Simulation summary

Q: What does r2SCAN+rVV10 give for Ag₂ZnSiS₄(010) on Bi₂O₂Se(101)?
A: The work of separation is 0.536 J/m², the shortest distance across is 1.94 Å and the interface dipole is 1.60 eV.

Task: estimate the r2SCAN with HSE06 band edges result for CrCu on top of a-ZrO₂ (remark: a learned potential made the glass; doubtful).
Answer: hole barrier 3.86 eV

Q: What does r2SCAN+rVV10 give for CuNbO₃(110) on LuVO₄(100)?
A: The work of separation is 1.17 J/m², the shortest distance across is 2.11 Å and the interface dipole is 0.676 eV.

Q: What does r2SCAN+rVV10 give for Lu(10-10) on ScB₁₂(100), fit 3?
A: The work of separation is 4.48 J/m², the shortest distance across is 2.28 Å and the contact potential is -1.47 eV.